Calculated properties

We ran r2SCAN on an O atom (bonded to 1 Ga and 2 Zn; 3.83 Å from the defect) at interstitial H (charge +1; as a hydroxyl; nearest metals Ga at 2.4 Å, Ga at 2.4 Å, Zn at 2.4 Å, Ga at 2.8 Å and Zn at 3.1 Å) in amorphous phase of In-Ga-Zn-O with 1:4:1 cation stoichiometry (remark: not checked against measurements; a learned potential made the glass; without the cell's charged background, about 0.2 eV higher per unit of positive charge; with the core hole its sign may differ) and found that its ΔEB(O 1s, initial state) with respect to the pristine-film O average is -0.25 eV and its O 1s binding energy shift in the initial-state approximation, relative to the same atom without the defect is 0.12 eV.
We ran rev-vdW-DF2//r2SCAN+rVV10 on the removal of one surface atom as Co(g) on CoSi2(111) with Si–Co–Si trilayer termination and 0.9 I atoms nm⁻² adsorbed on the initially clean surface (lateral cell area of 1.10 nm²) (remark: not checked against measurements; an upper bound) and found that its lowest removal energy found among the sites, with any ligands supplied by the surface is 6.33 eV.
When an ordered monolayer of the amine C18H39N (R-NH2 → RNH2*, R = octadecyl) on bare (10-10) surface of GaN (4.06 molecules per square nanometre, with 2 in the computational cell) is calculated with rev-vdW-DF2 (remark: not checked against measurements; protons moved, so the layer isn't quite the equation's product), the SAM formation energy per molecule vs the unfunctionalized surface and gas-phase precursor (negative if exothermic) is -3.31 eV and the area-normalised energy of reaction between the uncoated substrate and the vapour (negative when exothermic) is -13.4 eV/nm².
When a Zr atom (in Cl3Zr; bonded to 3 Cl, and to 2 F of the surface) of reacted ZrCl4 (split into Cl3FZr (with F from the slab, on F) and Cl (on Si)) on Si(111), with one F on each top Si atom (coverage 0.87 per nm²) is calculated with r2SCAN on r2SCAN+rVV10 geometries (remark: an idealized termination; other products may be lower; less sure, as electrons probably drifted into a level that the hole pulls down), the Q_Bader of Zr (final state, incl. core-hole charge) is 2.41 e and the screening electrons gained by the adsorbate with the core hole (Bader count, which overstates charge transfer) is 0.27.
We ran r2SCAN molecular dynamics on the recoil ejection of OH from the surface of hydroxylated monoclinic ZrO2(001), with 7.5 bridging OH per nm² (kick along the outward normal to the group OH as a whole, which has 2 O-Zr bonds to the surface and whose O lies 0.48 Å below the highest atom, 1.07 nm² cell at 0 K, one trajectory after a recoil of 7.275 eV) and found that its peak restoring force on the OH group is 3.07 eV/Å, its distance risen by the OH when the restoring force peaks is 0.80 Å, its polar emission angle of OH on clearing the surface is 20 degrees, its lateral kinetic energy of OH as it clears the surface is 0.14 eV, its internal kinetic energy E_kin,int of OH on clearing the surface is 0.06 eV and its slab kinetic energy as OH clears the surface is 0.53 eV.
When cubic ZnS (F-43m) doped with I on 6.25% of the S sites (1.6×10²¹ cm⁻³) (periodic neutral impurities, r2SCAN lattice of the undoped host, spin-orbit coupling neglected) is calculated with LAK on r2SCAN geometries (remark: not checked against measurements), the number of free electrons donated by each dopant atom is 1.
When the Si–Zr complex (Si_Hf–Zr_Hf) in monoclinic HfO2 (space group No. 14) (charge +1, spin 1/2, about C1 symmetry, nucleus: Si with 5 O at 1.70 to 1.89 Å, part of the defect, 2.76 Å from the atom with the most spin) is calculated with HSE06 (remark: the isotropic part lacks core polarization), the ²⁹Si A-tensor principal component of least magnitude is 15.1 MHz, the intermediate-magnitude principal value of the ²⁹Si hyperfine tensor is 16.4 MHz and the ²⁹Si A-tensor eigenvalue of greatest magnitude is 16.8 MHz.
We ran optB88-vdW//rev-vdW-DF2 on SiH3Cl(ads) → SiH3(ads) + Cl(ads) on Si-terminated tetragonal WSi2(112), CO-precovered at 9.6 nm⁻² (simulation cell of 1.24 nm² in the surface plane) (remark: the same calculation in rev-vdW-DF2 missed its lab check on clean surfaces' barriers; the layer has a lower arrangement that the search missed; the surface itself rearranges; counts from the reactant's rearranged layer; the top may be too high, as its layer is in a higher form than the reactant's; the search may have missed a lower arrangement of the layer; may include a further rebuilding of the surface; the layer is metastable; it binds differently on the clean surface) and found that its change in transition-state energy from the clean surface, with both energies relative to the gas is 1.09 eV.